* the reaction Al(iPr-amd)* → Al* + iPr-amd* on Co(0001), iPr-amd: N,N'-diisopropylacetamidinate: r²SCAN+rVV10//rev-vdW-DF2 (remark: the same calculation in rev-vdW-DF2 missed its lab check; DFT didn't follow the whole path) forward activation barrier from the adsorbed reactant 1.69 eV
* dissociation of adsorbed CHCHCHCHCH into adsorbed CHCHCHCCH and H on Cu(111): optB88-vdW//rev-vdW-DF2 (remark: the same calculation in rev-vdW-DF2 missed its lab check; the barrier may be too low, as DFT didn't follow the whole path) forward activation barrier from the adsorbed reactant 1.32 eV
* H atom transfer from adsorbed CH$_2$CHCHCH to the Si-terminated C54-TiSi$_2$(111) surface, leaving CHCHCHCH*: rev-vdW-DF2 (remark: this method missed its lab check; the surface itself rearranges) forward activation barrier from the adsorbed reactant 0.99 eV
* the reaction CH3NC(CH3)NCH* → CH3NC(CH3)NC* + H* on Al/Ni-terminated NiAl(110): RPBE//rev-vdW-DF2 forward activation barrier from the adsorbed reactant 1.02 eV
* reaction NH3* → NH2* + H* on Ru(0001) precovered with 1.3 chd per nm², 1.59 nm² cell, chd: 1,3-cyclohexadiene: RPBE//rev-vdW-DF2 (remark: the search may have missed a lower arrangement of the layer) forward activation barrier from the adsorbed reactant 1.32 eV, reverse barrier height, E$_b$,rev, from products at infinite separation on the surface 1.36 eV
* elementary step Ta(NH)Cl$_4$(ad) → TaCl$_4$(ad) + NH(ad) on ε-TaN(10$\bar{1}$1) terminated by N atoms: optB88-vdW//rev-vdW-DF2 (remark: the same calculation in rev-vdW-DF2 missed its lab check; a bond is so stretched that an adsorbate may be little more than its pieces; the barrier may be far too high, as the path may not begin at the reactant's lowest pose) forward activation barrier from the adsorbed reactant 1.43 eV
* the reaction CH2NH* → CH2* + NH* on Mo(110): RPBE//rev-vdW-DF2 forward activation barrier from the adsorbed reactant 0.77 eV, apparent activation energy relative to the gas-phase reactant -1.00 eV
* reaction CuCl* → Cu* + Cl* on Al-terminated θ-CuAl2(001) precovered with 6.8 CH3 per nm², 1.46 nm² cell: optB88-vdW//rev-vdW-DF2 (remark: the same calculation in rev-vdW-DF2 missed its lab check on clean surfaces' barriers; the surface itself rearranges; the layer rearranges into a higher form than its reference, and a lower one may exist; an adsorbed state may be short-lived; the saddle has no imaginary mode on a rigid slab) forward activation barrier from the adsorbed reactant 0.51 eV
* reaction WO(Cp)* → WO* + (Cp)* on W(110): optB88-vdW//rev-vdW-DF2 (remark: the same calculation in rev-vdW-DF2 missed its lab check) forward activation barrier from the adsorbed reactant 1.03 eV
* dissociation of adsorbed Pt(CH$_3$)$_2$ into adsorbed Pt(CH$_2$)(CH$_3$) and H on Pt(111): r²SCAN+rVV10//rev-vdW-DF2 (remark: the same calculation in rev-vdW-DF2 missed its lab check; a stray imaginary mode, so a lower structure may lie near) forward activation barrier from the adsorbed reactant 0.45 eV
* cleavage of cyclo[CH(SiI$_3$)CHCHCHCH]* to give C5H5* and SiI$_3$* over Si-terminated PtSi(011) (unit cell with b < a < c): rev-vdW-DF2 (remark: this method missed its lab check) forward activation barrier from the adsorbed reactant 1.25 eV, apparent activation energy relative to the gas-phase reactant -1.09 eV
* reaction Ti(N(CH3)2)3(Cp)* → Ti(CH3NCH2)(N(CH3)2)2(Cp)* + H* on Al-terminated γ-TiAl(110): RPBE//rev-vdW-DF2 (remark: the reactant is unbound in this method, so this means little) forward activation barrier from the adsorbed reactant 1.47 eV
* reaction SiH3Cl* → SiH2Cl* + H* on Si-terminated CoSi2(111) precovered with 5.4 SiCl per nm², 1.12 nm² cell: RPBE//rev-vdW-DF2 (remark: DFT didn't follow the whole path; the reactant is unbound in this method, so this means little) forward activation barrier from the adsorbed reactant 0.89 eV
* dissociation of adsorbed MoOBr$_2$ into MoBr$_2$* and O* on Si-terminated Mo$_5$Si$_3$(110): rev-vdW-DF2 (remark: this method missed its lab check; the saddle has no imaginary mode on a rigid slab; the barrier may be too low, as DFT didn't follow the whole path) forward activation barrier from the adsorbed reactant 0.19 eV
* the reaction OSiO* → SiO* + O* on Al/Sc-terminated Al3Sc(111): optB88-vdW//rev-vdW-DF2 (remark: the same calculation in rev-vdW-DF2 missed its lab check) forward activation barrier from the adsorbed reactant 0.17 eV
* decomposition of adsorbed CNH to adsorbed CN and adsorbed H on silicon-terminated TiSi(210) (indexed with b < c < a): RPBE//rev-vdW-DF2 forward activation barrier from the adsorbed reactant 0.93 eV